According to SCAN, LaLuNi₂O₆ in Imm2 (spins ferromagnetic) has a magnetic moment of 0.20 Bohr magnetons per atom.

At the DFT-PBEsol level, KFeSSe in Cc (+3.6% biaxial strain in the (001) plane) (remark: not the ground state) shows a magnetic moment of 0.67 Bohr magnetons per atom.

At the DFT-PBE level, KNaCo₄Se₄ in C2/m (+1.5% biaxial strain in the (001) plane, other dimensions held) shows a magnetic moment of 0.44 Bohr magnetons per atom.

At the PBE+U level, NaNiTi₂O₆ in C222 shows a magnetic moment of 0.30 Bohr magnetons per atom.